Computed values

| Crystal | Symmetry | System | Method | Remark | Surface energy [J/m^2] |
|---|---|---|---|---|---|
| Al3Ni2Pd(110) surface | P4/mmm, #123 | 8.2 Å slab | r²SCAN+rVV10 | - | 1.83 |
| CrGe2LiO6(010) surface | C2/c, #15 | 8.5 Å slab | PBEsol | - | 1.73 |
| SrYAgSSe2 | Cmcm | (110) surface, 11.8 Å film | r2SCAN | - | 0.70 |
| CdMg2Se2Te(100) surface | Cmc21, #36 | 19.6 Å slab | PBEsol+D3 | doubtful: it includes the strain energy of another functional's geometry | 0.62 |
| CdCl6KSb(11-20) surface | P312, #149 | 10.3 Å slab | PBEsol | - | 0.16 |
| Sc2InN3 | Pmmn | (010) surface, 4.5 Å film | r²SCAN+SOC | doubtful: it includes the strain energy of another functional's geometry | 1.14 |
| CoCu4Pt(10-10) surface | P-3m1, #164 | 13.5 Å slab | HSE06 | doubtful: it includes the strain energy of another functional's geometry | 1.51 |
| NbVC | C2/m | (010) surface, 9.0 Å film | HISS | doubtful: it includes the strain energy of another functional's geometry | 3.29 |
| Sc5Se4Si(100) surface | I4/m, #87 | 17.1 Å slab | HSEsol | doubtful: it includes the strain energy of another functional's geometry | 0.99 |
| MgMoZr2(110) surface | P4/mmm, #123 | 9.6 Å slab | HSE12s | doubtful: it includes the strain energy of another functional's geometry | 1.81 |
| CaGa3Ir(100) surface | I4mm, #107 | 6.3 Å slab | PBEsol | doubtful: the cell's symmetry or starting geometry may have kept it from a lower structure | 1.11 |
| Fe4PtPd2Ni3 | P4mm | (110) surface, 3.7 Å film | HSE06 | doubtful: it includes the strain energy of another functional's geometry | 1.81 |